{"formula": "LiSrBi", "sg": "Pnma", "case": "(100) surface, 8.1 Å film", "xc": "DFT (r2SCAN)", "ionization potential [eV]": 3.86}
{"formula": "MgZnHg₂STe₃", "sg": "#6", "xc": "DFT (PBEsol)", "mean interatomic distance between zinc and its 4 nearest neighbouring atoms [Å]": 2.587, "mean interatomic distance between mercury and its 4 nearest neighbouring atoms [Å]": 2.756}
{"formula": "Sn₂ZrF₈", "sg": "#12", "case": "2D sheet, 1 layer", "xc": "HISS", "electron band mass [mₑ]": 1.22}
{"formula": "(100) Ag₂CuInSe₄ surface", "sg": "#121", "case": "14.2 Å film", "xc": "DFT (PBEsol)", "calculated band gap E_g [eV]": 0.00}